First-principles data

crystal & symmetry & system & method & remark & result \\
\hline
Mn2Ba3S6 & Fmmm & La(Ba) defect (8-fold site), 1/9 substitution & PBEsol & - & length of lattice vector a 6.552 Å; cell parameter along the b axis 6.553 Å; length of lattice vector c 24.37 Å; mean distance between the dopant and its 8 nearest neighbours 2.969 Å; ΔV/V (per-atom volumes) -1.325 % \\
In8RhLa2 & P4/mmm & Ag(In) defect (site 2 of 3), 12.5% Ag doping & HSE06 & doubtful: the average over energy may be far from the value at the Fermi level itself, and can even change the other way & DOS within ~0.4 eV of E_F 0.344 states/eV per atom \\
Ga3Al5As6Sb2 & Cm & - & r2SCAN & - & m_e* 0.11 m₀ \\
Zn3CaGe2 & C2/m & - & PBEsol & - & B_0 63 GPa \\
Al4Cu2Ni3Pt(11-20) surface & P3m1 & film thickness 8.0 Å & r2SCAN & - & work function φ 4.68 eV \\
Rb3NbSe3Te & Cmc21 & - & r2SCAN & - & theoretical energy band gap 1.90 eV \\
GaPd2Y & Pnma & - & PBEsol & - & E_form -0.91 eV atom⁻¹ \\
K2NaCrF6 & Fm-3m & (110) surface, 11.7 Å film & r2SCAN & - & net magnetization 0.30 μ_B/atom \\
Pd7ScAs2(100) surface & I4/mmm & film thickness 4.0 Å & r2SCAN & - & DOS within ~0.2 eV of E_F 0.510 states/eV per atom \\
TiGa2O5 & Cmcm & - & HSE06+BSE & - & binding energy E_bind of the lowest momentum-direct exciton 0.567 eV; refractive index n at 589 nm with electron-hole interaction 2.160 \\
CuAgCo6 & C2/m & neutral V(Ag) defect, 32-atom supercell, referenced to the pure elements & r2SCAN & doubtful: it includes the strain energy of another functional's geometry & defect formation enthalpy ΔH_f 0.13 eV \\
ordered Si0.5Sn0.5(100) surface & Pmna & H-passivated thin film, t = 8.3 Å & HSEsol+SOC & doubtful: this k-mesh is coarse for a metal & electron affinity χ 3.59 eV \\
TiCu2AgS4 & I-42m & P(S) defect, 1/16 substitution & r²SCAN+SOC & doubtful: it includes the strain energy of another functional's geometry & substitution energy E_sub 1.51 eV \\
BiInCsH(11-20) surface & P3m1 & film thickness 4.8 Å & HSE06 & - & z_max − z_min of the slab's atomic positions 4.662 Å; shortest interatomic distance 1.795 Å \\
LaBaNO & R3m & Sr(La) defect, 1/7 substitution & HSE06 & doubtful & total spin moment per cell 1 μ_B \\
Al4NiRh2(0001) surface & R-3m & film thickness 13.3 Å & HSE06 & - & theoretical energy band gap 0.00 eV \\
WTi2O6 & - & (10-10) film, about 13 Å thick (on the ordered crystal's own axes) & LDA+U & - & net magnetization 0.00 μ_B/atom \\
Ir4Rh5Ni & P4/mmm & - & HSE06 & doubtful: it includes the strain energy of another functional's geometry & E_form -0.01 eV atom⁻¹ \\
Fe4Mn3(001) surface & I4/mmm & film thickness 9.8 Å & PBEsol & - & surface formation energy 2.91 J/m² \\
HfPd2Cu & P4/mmm & neutral Pd vacancy, 32-atom cell & HSE06 & - & DOS within ~0.4 eV of E_F 0.265 states/eV per atom \\
KCsO & C2/m & - & HISS+SOC & - & m_e* 0.50 m₀ \\
SnTl2SrCl6 & R3 & - & HSE06 & - & length of lattice vector a 7.806 Å; length of lattice vector c 19.39 Å \\
MnGa12 & Im-3 & - & PBEsol+DMFT & - & largest screened d-shell local moment in the paramagnetic phase 1.817 μ_B; largest instantaneous d-shell magnetic moment 2.686 μ_B \\
Zr5CN4 & Immm & - & r2SCAN & - & length of lattice vector a 3.262 Å; cell parameter along the b axis 4.609 Å; length of lattice vector c 16.31 Å; mass density 7.099 g/cc; nearest-neighbor distance averaged over all atoms 2.295 Å; shortest interatomic distance 2.291 Å \\